{"compound": "Ta(NMe2)5 adsorbed on amorphous SiO2 with 4.1 OH per nm²", "system": "intact molecule, surface coverage 0.69 nm^-2", "method": "r2SCAN+rVV10", "remark": "this method missed its lab check; one small patch, and a learned potential made the glass; the surface is metastable, as it has a lower form; at best metastable, as a reacted form is lower in r2SCAN+rVV10", "adsorbate binding energy E_b (more negative = stronger binding) [eV]": -1.18}
{"compound": "a free-standing (100) film of 8 cation layers cut from tetragonal (P42/nmc) HfO2", "system": "indexed on a 3.6 × 3.6 × 5.2 Å cell, with 4 H2O taken up on each face per 37 Å² cell", "method": "r2SCAN+rVV10", "remark": "not checked against measurements; it may have no barrier to the lower form; some molecules are loosely bound and turn easily; sensitive to the arrangement of H; only metastable", "mean Bader charge of the cations in cation layer 1 from the higher-vacuum-level face [e]": 2.68, "mean Bader charge of the cations in cation layer 2 from the higher-vacuum-level face [e]": 2.68, "mean Bader charge of the cations in cation layer 3 from the higher-vacuum-level face [e]": 2.68, "mean Bader charge of the cations in cation layer 4 from the higher-vacuum-level face [e]": 2.67, "mean Bader charge of the cations in cation layer 5 from the higher-vacuum-level face [e]": 2.68, "mean Bader charge of the cations in cation layer 6 from the higher-vacuum-level face [e]": 2.67}
{"compound": "uncovered (111) face of CoSi2 with a terminal silicon–cobalt–silicon trilayer", "system": "surface Co atom (bonded to 7 Si, and to Si of the adsorbate; 0.6 Å below the adsorbate-free surface's top heavy atom) beside intact adsorbed SiH2, at a coverage of 0.91/nm²", "method": "r2SCAN ΔSCF on r2SCAN+rVV10 geometries", "remark": "its lab check passed, but had no case like this; its calibration, in a metal, may not carry over", "Co 2p3/2 core-level binding energy (CLBE, Fermi-level reference, aligned to one measured peak) [eV]": 778.44}
{"compound": "polar orthorhombic (Pca21) Hf0.5Zr0.5O2 with Mn on 3.12% of the cation sites and compensating vacancies on 1.56% of the O sites", "system": "stress-free, one Zr16Hf15MnO63 SQS, homogeneous ferroelectric reversal along the tetragonal-mediated path", "method": "PBEsol", "remark": "the same calculation in r2SCAN+rVV10 missed its lab check; real films switch at far lower fields", "theoretical intrinsic coercivity from the steepest slope of the polarization-reversal path, forward [MV/cm]": 11.2, "intrinsic E_c from the steepest slope of the path (backward) [MV/cm]": 10.0}
{"compound": "gas-phase reaction CH3I → CH3 + I", "method": "rev-vdW-DF2//PBE0-D3(BJ)", "ΔH_298K of reaction [kJ mol⁻¹]": 238.8}
{"compound": "gadolinium-doped wurtzite GaN (16.7% of cation sites)", "system": "(0001)-oriented film at 0% epitaxial strain, biaxial, one Ga40Gd8N48 special quasirandom structure, uniform switching through the hexagonal layered (h-BN-type) phase", "method": "PBEsol", "P_s = ΔP/2 along the c axis [μC/cm2]": 120.6}
{"compound": "a-InGaZnO (In:Ga:Zn = 3:1:1)", "system": "O atom (neighbours Zn at 1.99 Å (which has 4 O), In at 2.14 Å (6 O), In at 2.23 Å (6 O), In at 2.35 Å (6 O)), quenched structure 2, no defects, broadening of 1 eV, energy axis shifted so the ZnO peak matches experiment", "method": "r2SCAN with a full core hole", "remark": "not checked against measurements; a learned potential made the glass", "O K-edge XAS peak cross-section (1st of 3 peaks) [Mb]": 1.03, "O K-edge XAS peak cross-section (peak 2 of 3) [Mb]": 0.95, "absolute height of the 3rd of 3 oxygen K-edge absorption peaks [Mb]": 0.59}
{"compound": "gas-phase dissociative ionization e⁻ + Co(EtCp) → Co + EtCp⁺ + 2 e⁻", "method": "ωB97M-V//ωB97X-D3(BJ)", "remark": "not checked against measurements; unsure, as CCSD(T) disagrees; a ground state's spin is unsure", "thermochemical reaction threshold ΔE(0 K) [eV]": 10.87}
{"compound": "cubic LiAl", "space_group": "Fd-3m", "system": "Al vacancy", "method": "LAK + defect scattering theory", "remark": "not checked against measurements; may not be converged with the cell's size; a host atom left its site as it relaxed", "residual resistivity per atomic percent in the dilute limit [μΩ cm per at.%]": 197}
{"compound": "dissociation of gaseous CH2ClCH2Cl into two CH2Cl fragments", "system": "parent molecule: 1,2-dichloroethane", "method": "r2SCAN-D4//ωB97X-D3(BJ)", "remark": "not checked against measurements", "D_0 [eV]": 3.29}
{"compound": "GaN", "system": "interstitial Ti, lowest-energy configuration for each charge state", "method": "r2SCAN", "remark": "not checked against measurements", "ΔV_rel (q = +3, E_F = E_V) [Å³]": 17.3, "V_rel (q = +3, E_F = CBM) [Å³]": 34.4, "dE_f/dε_∥ ((001) biaxial strain, tension positive, charge state +3, E_F = E_VBM) [meV/%]": -426, "strain coefficient of the formation energy for uniaxial stress along [100], tension positive, charge state q = +3, E_F = VBM [meV/%]": -144}
{"compound": "gaseous RuOI2", "system": "name: diiodooxoruthenium", "method": "binary-encounter-Bethe (BEB) theory on Hartree-Fock orbitals with an ωB97M-V threshold", "remark": "not checked against measurements; Hartree-Fock's electronic state may differ from DFT's; a ground state's spin is unsure", "k_ion (Maxwellian electrons, k_BT = 2 eV) [m³/s]": 6.5e-16, "k_ion (Maxwellian electrons, k_BT = 3 eV) [m³/s]": 4.7e-15, "k_ion (Maxwellian electrons, k_BT = 5 eV) [m³/s]": 2.7e-14, "k_ion (Maxwellian electrons, k_BT = 10 eV) [m³/s]": 1.2e-13}
{"compound": "tetragonal YPd2O4", "space_group": "I4_1/a", "system": "DFT-r2SCAN optimised crystal structure", "method": "LAK", "G/A (ballistic) across (001) [×10¹⁵ S/m²]": 0.0247, "G/A (ballistic) across (100) [×10¹⁵ S/m²]": 0.289, "G/A (ballistic) across (110) [×10¹⁵ S/m²]": 0.375, "G/A (ballistic) across (101) [×10¹⁵ S/m²]": 0.251, "G/A (ballistic) across (111) [×10¹⁵ S/m²]": 0.348}
{"compound": "monoclinic Bi7Cu4S12", "space_group": "C2/m", "system": "r2SCAN-relaxed structure, b < c < a", "method": "r2SCAN + Boltzmann transport with a constant relaxation time", "remark": "this method missed its lab check on Hall coefficients for a constant mean free path; a component's sign depends on the scattering that is assumed; so anisotropic that a polycrystal's value can lie far from the mean", "orientationally averaged weak-field ordinary Hall coefficient at 295 K [×10⁻¹⁰ m³/C]": -58.8}
{"compound": "CH2CHC_ad → CHCHC_ad + H_ad on Al-terminated γ-TiAl (110)", "method": "r2SCAN+rVV10//rev-vdW-DF2", "remark": "the same calculation in rev-vdW-DF2 missed its lab check; the slab's lower magnetic state isn't used", "energy barrier for the surface reaction from the adsorbed initial state [eV]": 0.77}
{"compound": "cubic TiFe", "space_group": "Pm-3m", "method": "r2SCAN + Boltzmann transport with electron-phonon scattering", "remark": "this method missed its lab check on Hall coefficients for a constant mean free path", "ordinary R_H at 295 K (low-field limit, negative if electron-like) [×10⁻¹⁰ m³/C]": 13.6, "Hall mobility limited by electron-phonon scattering at T = 295 K [cm²/(V s)]": 200}